Calculated properties

Formula; Symmetry; Case; Method; Surface energy [J/m2]
NaSbI4; P2/c; (111) surface plane; r2SCAN+rVV10; 0.2